Computed values

1. Mg6GaSb in Pmm2, neutral Mg vacancy (site 4 of 4), 32-atom cell: r2SCAN mean outward displacement of first-shell atoms from the defect site -0.055 Å, largest displacement of a host atom 0.265 Å
2. AsScSeTe2, 2D sheet: PBE (remark: doubtful) EA 5.14 eV
3. C2SiW in P6_3mc, #186: PBEsol density of states N(E) averaged over approximately EF ± 0.2 eV 0.360 states/eV per atom
4. Li3Ag2 in P4/mmm, (110) surface, 4.5 Å film: PBE+D4 vacuum work function 3.32 eV
5. O3PdSr2 in Immm, #71, (010)-oriented surface, slab thickness = 4.0 Å: PBEsol valence band maximum below the vacuum level 3.40 eV
6. In2NP in P3m1, #156, (11-20)-oriented surface, slab thickness = 9.7 Å: PBEsol valence band maximum below the vacuum level 5.10 eV
7. HfSSe, neutral hafnium-site vacancy (VHf) (next to 1 S and 5 Se) in a sheet, 27-atom host supercell, chemical potentials taken from the elemental phases: LDA E_f 6.00 eV
8. Mn3Sn in P6_3/mmc, #194: PBEsol a-axis lattice constant 5.366 Å, lattice constant c 4.248 Å, mass per unit volume 8.887 g/cm^3, average nearest-neighbor distance ⟨dNN⟩ 2.495 Å, separation of the closest pair of atoms 2.430 Å
9. CuGeN4Sc2 in P-6m2, #187: PET-OMAD-S (machine-learned potential) mean atomic volume 12.0 Å3/atom
10. Al3PSb2 in Cm, #8, aluminum-site zinc (ZnAl) (next to 2 P and 2 Sb), 1 of 15 replaced: r2SCAN (remark: doubtful: it includes the strain energy of another functional's geometry) substitutional energy 0.83 eV
11. Ge2NiPd in Pmn2_1, #31, (100)-oriented surface, slab thickness = 3.5 Å: PBEsol surface energy 1.30 J m⁻²
12. Ta (elemental tantalum), (111)-oriented film, thickness ≈ 13 Å: PBEsol calculated band-gap energy 0.00 eV
13. HfO2 (hafnium(IV) oxide), (100)-oriented film, thickness ≈ 8 Å: r2SCAN valence band maximum below the vacuum level 7.50 eV
14. AgBiBr2Cs2I4 in I4/mmm, #139: rSCAN (remark: doubtful: it includes the strain energy of another functional's geometry) energy relative to the composition-weighted average of Cs2AgBiBr6 and Cs2AgBiI6 in their Fm-3m forms 5.316 meV atom⁻¹
15. AsGa4P2Sb in Cm, #8, (010)-oriented surface, slab thickness = 6.0 Å: PBEsol surface energy 0.72 J m⁻²
16. Al2AsGaSb2 in Cm, #8: mBJ calculated largest gap near EF 1.145 eV, calculated E_LUMO − E_HOMO 1.145 eV